Calculated properties

Q: What does optB88-vdW give for TiMo2NbTe3Se5 [#6] (remark: doubtful: it includes the strain energy of another functional's geometry)?
A: The energy of mixing from TiMo2NbSe8 and TiMo2NbTe8 in the Pmm2 structure is 12.54 meV/atom.